Computed values

Crystal & Case & Method & Result \\
\hline
transition state in the aqueous cleavage of the Ga-O bond of Ga(OH)2(H2O)-OGa(OH)2(H2O) (a cluster model of Ga2O3) by water & 3 further explicit waters, in pure water, hydrolysis; at this point: Ga-O breaks & ωB97M-V/SMD//B3LYP-D4 & Wiberg index of the scissile Ga–O bond to the leaving group 0.16; q$_{IAO}$(central Ga) 1.34 e; IAO charge on the leaving O -0.87 e \\
third transition state in the aqueous cleavage of the Ga-O bond of Ga(OH)2(H2O)-OSn(OH)3 (a cluster model of an oxide of In, Ga, Zn or Sn, such as IGZO or ITO) by oxalic acid & 3 further explicit waters, etchant at 1 mol/L, a path on which the metal first binds the new group; at this point: Ga-O breaks & ωB97M-V/SMD//B3LYP-D4 & Wiberg index of the scissile Ga–O bond to the leaving group 0.14; q$_{IAO}$(central Ga) 1.34 e; IAO charge on the leaving O -0.86 e \\
transition state 3 in the aqueous-phase Ga–O scission of the Ga$_{2}$O$_{3}$ model cluster GaF$_{2}$(H$_{2}$O)-OGa(OH)$_{2}$(H$_{2}$O) by H$_{3}$PO$_{4}$ & 3 further explicit waters, etchant at 1 mol/L, a path on which the metal first binds the new group; at this point: Ga-O breaks & ωB97M-V/SMD//B3LYP-D4 & Wiberg index of the scissile Ga–O bond to the leaving group 0.08; q$_{IAO}$(central Ga) 1.40 e; IAO charge on the leaving O -0.85 e \\
first transition state in the aqueous cleavage of the Ga-O bond of Ga(OH)2(H2O)-OZn(OH)(H2O)2 (a cluster model of an oxide of In, Ga, Zn or Sn, such as IGZO or ITO) by HF with H3O⁺ & 3 further explicit waters, etchant at 1 mol/L, its parts already together, a path on which the metal first binds the new group; at this point: Ga-F forms & ωB97M-V/SMD//B3LYP-D4 & Wiberg index of the scissile Ga–O bond to the leaving group 0.55; q$_{IAO}$(central Ga) 1.38 e; IAO charge on the leaving O -0.92 e; Wiberg index for the partially formed Ga-F bond 0.07 \\